DFT results

Q: What does r2SCAN-L give for UCo3 [R-3m] (+4.5% biaxial strain in the (0001) plane)?
A: The density of states within about 0.4 eV of the Fermi level is 1.816 states/eV per atom.

Task: estimate the BEEF-vdW result for Al7Fe2Mn2 [C2/m].
Answer: density of states within about 0.4 eV of the Fermi level 0.637 states/eV per atom, spin polarisation near the Fermi level -21.26 % and largest spin moment on one atom 1.835 μB

Task: estimate the MS-B86bl result for PdCuCo10 [Cm].
Answer: density of states within about 0.4 eV of the Fermi level 0.829 states/eV per atom, spin polarisation near the Fermi level -65.56 % and largest spin moment on one atom 1.834 μB

Task: estimate the r²SCAN result for Cu2GeS3 (copper germanium sulfide) [Cm] (ordered Cm structure).
Answer: density of states within about 0.4 eV of the Fermi level 0.334 states/eV per atom and energy relative to the Cc order 91.23 meV/atom

Task: estimate the PBEsol result for ordered FeIn0.5Ga1.5Se4 [C2] (ferromagnetically ordered).
Answer: density of states within about 0.4 eV of the Fermi level 0.376 states/eV per atom, spin polarisation near the Fermi level -89.82 % and largest spin moment on one atom 3.073 μB

Task: estimate the r²SCAN result for Mn5Ga2Pb [I-4m2] (remark: not the ground state).
Answer: density of states within about 0.4 eV of the Fermi level 0.701 states/eV per atom and largest spin moment on one atom 4.060 μB

Task: estimate the r²SCAN result for ZnCu2GeSTe3 [Cm].
Answer: density of states within about 0.4 eV of the Fermi level 0.111 states/eV per atom

Q: What does WC give for Fe2SrBa3Se9 [P3m1] (remark: not the ground state)?
A: The density of states within about 0.4 eV of the Fermi level is 0.756 states/eV per atom and the largest spin moment on one atom is 2.856 μB.